Simulation summary

vdW-DF2 run on TaRuCoAl in F-43m, Zn substituting for Al, 1 in 8 finished: electronic DOS in a window of about ±0.4 eV centered on the Fermi energy = 0.580 states/eV per atom, spin polarization near the Fermi level = 41.01 %, net magnetic moment of the simulation cell (spin only) = 6.644 Bohr magnetons, largest on-site spin moment = 0.750 Bohr magnetons
HSEsol run on MnFePt6Ni in Fmm2 finished: electronic DOS in a window of about ±0.4 eV centered on the Fermi energy = 0.336 states/eV per atom, spin polarization near the Fermi level = -12.03 %, largest on-site spin moment = 4.140 Bohr magnetons
PBEsol+D3 run on Cs2SiH6 in P-3m1, No. 164 finished: conduction-band effective mass = 0.40 m0
PET-OMat-S (machine-learned potential) run on BaCaIrZn6 in P3m1 finished: modulus of rigidity (Hill average) = 19.00 GPa, E_Hill = 50.27 GPa, maximum phonon frequency at Γ (simulation cell) = 188.8 cm^-1, Voigt-Reuss-Hill Poisson ratio ν_VRH = 0.323, longitudinal acoustic velocity (polycrystalline average) = 3.263 km s⁻¹, polycrystalline transverse sound velocity = 1.669 km s⁻¹
optB86b-vdW run on NbPt5Pd2 in I4/mmm, No. 139, molybdenum-on-niobium substitution, on 1 of 5 sublattice sites (remark: doubtful: it includes the strain energy of another functional's geometry) finished: substitutional energy = 1.73 eV
r2SCAN run on LaC8 in P6/mmm, (10-11) surface, 9.5 Å film finished: WF = 1.83 eV
PBEsol run on Fr2WF6 in Fm-3m, No. 225, neutral francium vacancy defect, supercell of 36 atoms (remark: doubtful: the average over energy may be far from the value at the Fermi level itself, and can even change the other way) finished: electronic DOS in a window of about ±0.4 eV centered on the Fermi energy = 0.960 states/eV per atom
PET-OMat-S (machine-learned potential) run on BaNi3 in P63/mmc finished: min. optical phonon freq. at Γ (imag. as negative) = 33.32 cm^-1
HSE06 run on LiEuO2 in Pnma, (100) surface, 16.9 Å film (remark: doubtful: it includes the strain energy of another functional's geometry) finished: surface energy per unit area = 1.16 J m-2
TM run on IrNi5Zn4 in P4/mmm, No. 123 (remark: doubtful: it includes the strain energy of another functional's geometry) finished: formation enthalpy = -0.21 eV/atom
PBEsol run on SrMgPt2Si2 (10-10) surface in P-3m1, No. 164, d_slab = 11.0 Å finished: WF = 4.53 eV
LDA run on Ca2MgTl4Al2 in C2/m, No. 12 finished: formation enthalpy = -0.24 eV/atom